First-principles data

F atom in an interstitial site at the Σ5 (310) symmetric tilt grain boundary with tilt axis [001] in fluorite NiSi₂, most stable interstitial site, solute coverage of 1 atom per 0.92 nm² by r2SCAN (remark: not checked against measurements) → segregation energy from an interstitial site in bulk NiSi2 (negative if bound) -2.40 eV